{"compound": "Ga2TaNbO8", "space_group": "Cm", "method": "DFT-LDA", "remark": "doubtful: it includes the strain energy of another functional's geometry", "ΔH_mix relative to GaNbO4 (C2/m) and GaTaO4 (C2/m) [meV per atom]": 0.258}